## Al₂Mg₃RhY₃ (space group P6̄2m, #189)
DFT-r2SCAN results
main component Vzz of the EFG tensor at Y: -3.95 ×10²¹ V/m²
(Vxx − Vyy)/Vzz at the Y site: 0.66
main component Vzz of the EFG tensor at Mg: -0.35 ×10²¹ V/m²
(Vxx − Vyy)/Vzz at the Mg site: 0.47
magnitude of e²qQ/h at the Mg site: 1.69 MHz
Mg NQR frequency ν_NQR (highest line): 0.486 MHz

## Co₃MnSb₁₂ (space group R3̄, #148)
DFT-r2SCAN results
bandgap calculated with spin–orbit coupling (SOC): 0.00 eV

## YbNiO3 (space group P21/c)
r²SCAN+U results
average net Bader charge per Yb atom: 2.18 e
average net Bader charge per Ni atom: 1.43 e
average net Bader charge per O atom: -1.20 e

## Pt₂SbTe (space group R3m, #160)
r²SCAN+rVV10 results
L* (CIELAB colour): 84
a*: 1
b* value: 7
CIELAB chroma C*: 7

## Ga₂PdPtSr (space group P4/nmm, #129)
DFT-r2SCAN results
elastic constant C11: 136 GPa
elastic constant C12: 67.6 GPa
elastic constant C13: 89.4 GPa
elastic constant C33: 125 GPa
elastic constant C44: 33.7 GPa
elastic constant C66: 10.6 GPa

## olivine-type GeNaO₄Yb
DFT-r2SCAN results
energy above hull (E_hull): 0.0 meV per atom
E_coh per atom: 5.14 eV per atom
crystallographic density Dx: 5.89 g/cm³
SOC-corrected formation energy: -2.541 eV per atom

## K2AgAuF6 (space group I4/mmm)
DFT-r2SCAN results
heat of formation: -1.94 eV per atom

## C14H14O4 (space group P21)
r²SCAN+rVV10 results
hole effective mass along [100]: 1.5 m_0
mh* (∥ b): 4.3 m_0

## Co₃Li₃O₁₆P₄ (space group P1, #1)
r²SCAN+U results
heat of formation: -2.13 eV per atom

## C₁₁H₁₁NO₄ (space group P2₁, #4)
DFT-HSE06 results
calculated smallest valence-to-conduction band separation at the same k-point: 5.40 eV
bandgap calculated with spin–orbit coupling (SOC): 5.35 eV

## Tl3AsCl6 (space group P21/c)
r²SCAN+rVV10 results
shortest As–Cl distance: 2.50 angstrom
shortest Tl–Cl distance: 3.06 angstrom

## Ir₃MnTi₄ (space group I4/mmm, #139)
DFT-r2SCAN results
elastic constant C11: 316 GPa
elastic constant C12: 140 GPa
elastic constant C13: 206 GPa
elastic constant C33: 255 GPa
elastic constant C44: 95.1 GPa
elastic constant C66: 102 GPa

## AgO₂Y (space group R3̄m, #166)
DFT-HSE06 results
calculated smallest valence-to-conduction band separation at the same k-point: 4.36 eV
bandgap calculated with spin–orbit coupling (SOC): 3.80 eV

## NTi₃Zn (space group P6₃/mmc, #194)
DFT-r2SCAN results
calculated Eg: 0.00 eV

## FeO₇P₂ (space group P2₁/m, #11)
r²SCAN+U results
average net Bader charge per Fe atom: 2.12 e
average net Bader charge per P atom: 3.91 e
average net Bader charge per O atom: -1.42 e

## NiRuIr2 (space group P4/mmm)
DFT-r2SCAN results
magnitude of the Ni spin magnetic moment with spin-orbit coupling: 0.51 μB
net μ_spin (SOC): 0.66 μB per formula unit